1. Ta2Mn3Al (space group #194): r²SCAN average volume of tantalum atoms by Bader partitioning 16.6 Å3, average volume of manganese atoms by Bader partitioning 14.5 Å3, average volume of aluminum atoms by Bader partitioning 9.2 Å3
2. La3AuSnS7 (space group #173): r2SCAN shifted to the HSE06 gap direct absorption onset at α = 1 μm⁻¹ 3.12 eV, calculated absorption onset relative to the band gap 0.33 eV, direct absorption onset at α = 10 μm⁻¹ 3.41 eV, direct-transition absorption coefficient α(589 nm) 0.00 per μm, ideal solar cell efficiency for a 0.5 μm thick absorber with direct absorption only 3.2 %
3. V12NiSn3 (space group Pmmm): r²SCAN zz component of the Ni electric-field-gradient tensor in its principal axis system -0.95 ×10²¹ V/m², ηQ(Ni) 0.75, abs(CQ) for Ni 3.71 MHz, highest Ni NQR frequency 2.02 MHz
4. Cs2LiAg3F12 (space group #148): r²SCAN me* in the ab plane 28 mₑ, electron effective mass along the c axis 6.4 mₑ